DFT results

## amorphous InGaZnO4, O atom (neighbours Ga at 1.91 Å (which has 4 O), Ga at 1.96 Å (5 O), Ga at 1.97 Å (3 O), In at 2.47 Å (6 O); 3.25 Å from the defect) at an O vacancy (charge 0; the missing O was bonded to 1 Ga and 3 Zn; nearest metals Ga at 1.5 Å, Zn at 1.5 Å, Zn at 2.6 Å, Zn at 2.7 Å and Ga at 3.6 Å)
LAK with a full core hole on r2SCAN geometries results
remark: such values missed their lab check; a learned potential made the glass
O K-edge XANES onset shift (same atom, with defect minus without): -0.11 eV
shift of the intensity-weighted mean energy of the O K-edge absorption vs. the same atom with the defect absent: -0.06 eV

## a-In-Ga-O (cation ratio In:Ga = 1:1), O atom (neighbours In at 2.16 Å (which has 6 O), In at 2.16 Å (6 O), In at 2.22 Å (5 O), In at 2.32 Å (4 O); 3.7 Å from the defect) at an O vacancy (charge 0; the missing O was bonded to 4 In; nearest metals In at 1.7 Å, In at 2.1 Å, In at 2.5 Å, In at 2.6 Å and Ga at 3.8 Å)
r2SCAN with a full core hole results
remark: such values missed their lab check; a learned potential made the glass; includes a lasting rearrangement of the glass
O K-edge XANES onset shift (same atom, with defect minus without): 0.08 eV
shift of the intensity-weighted mean energy of the O K-edge absorption vs. the same atom with the defect absent: 0.02 eV